Simulation summary

r²SCAN predicts that orthorhombic CoNi9 (#36) has a volume of 10.6 Å³ per atom.
r2SCAN+rVV10 predicts that monoclinic K2PtTe3 (#12) has a volume of 32.1 Å³ per atom.
r²SCAN predicts that Sr2Ca2Cu(PO4)3 (I-4) has a formation energy of -2.85 eV per atom.
r2SCANh predicts that triclinic Bi4Ge5O18Os (#1) has a calculated least direct gap of 2.20 eV and a density of 6.74 g/cm³.
r²SCAN gives orthorhombic AlGeSi4Ti3 (001) (#63) a work function of 4.48 eV.
r2SCAN+rVV10 predicts that trigonal Br2Ru (0001) (#164) has a surface energy of 0.15 J/m².
r²SCAN gives tetragonal Cu7IrPd12Pt12 (111) (#123) (remark: on the IrPd6Pt6Cu3 side of (111), O next to Ir, H to Cu, Pd and Pt) an energy of H2O's fragments side by side in r2SCAN of -0.47 eV.
r²SCAN gives rhombohedral Re3WZr2 (02-21) (#148) a surface energy of 3.11 J/m².
SCAN gives trigonal Al2Ru3Zr (#164) a formation energy of -0.80 eV per atom.
r2SCAN+rVV10 gives monoclinic Ca4S3Te (#12) a formation energy of -2.30 eV per atom.
r²SCAN predicts that hexagonal Ge2Nb (#180) (elements: metals) has an energy of the cheapest swap of two unlike atoms of 4.05 eV.
r²SCAN gives orthorhombic Ba2Hf3O10S2Sr4 (#64) an electronic permittivity by r2SCAN of 4.13.
r²SCAN gives tetragonal CoW2 (100) (#136) a surface energy of 3.45 J/m².
r2SCAN+rVV10 gives the (101) surface of Ag2Ga2Te3Se (C2) a surface energy of 0.43 J/m².
r²SCAN gives monoclinic AlMgRu16Zn2 (#12) (no spin) a calculated band gap of 0.00 eV.
HSE06 predicts that trigonal O9Sb2Zn4 (#165) has a calculated band gap of 3.06 eV.
r²SCAN predicts that orthorhombic GaO5ScSi (#62) has a density of 3.77 g/cm³, an energy above competing phases of 48 meV/atom and a cohesive energy of 6.19 eV/atom.
r²SCAN gives monoclinic K3La2O12V3 (#15) a bulk modulus of 42 GPa.
r²SCAN predicts that monoclinic Cu2O4Pd (100) (#12) has a surface energy of 0.19 J/m².
r²SCAN predicts that B2 PdCu (Pm-3m) has a shear modulus of 50 GPa and a Young's modulus of 137 GPa.
r²SCAN predicts that monoclinic Bi2Na3O6 (#13) has a volume of 14.6 Å³ per atom.
HSEsol gives monoclinic Al2Mg25O28 (#12) a volume of 9.1 Å³ per atom.
r2SCAN+rVV10 gives orthorhombic InMgPSe (#31) a volume of 25.9 Å³ per atom.
r2SCAN+U+rVV10 predicts that tetragonal O5VW (#85) has a volume of 12.9 Å³ per atom.